N diffusion along the Σ9 (114)[1-10] symmetric tilt grain boundary in bcc W was studied in RPBE (remark: the same calculation in r2SCAN missed its lab check), where its segregation energy referenced to the solute's lowest-energy site in bulk W (negative values favor segregation) equals -2.43 eV.